[r2SCAN+rVV10] Cs2AgBaCl5 (Cmc21): computed least direct gap = 3.48 eV
[DFT-HSE06] O8PmS2Tl (C2/m) (remark: 4f levels left out): computed least direct gap = 6.75 eV
[GW (G₀W₀@r2SCAN)] AlBCaO4 (Ccc2): computed least direct gap = 7.99 eV, quasiparticle weight at valence top = 0.80, quasiparticle weight at conduction bottom = 0.88
[DFT-HSE06] H2NaO2P (C2/m): computed least direct gap = 6.82 eV, computed band gap with spin-orbit coupling = 6.71 eV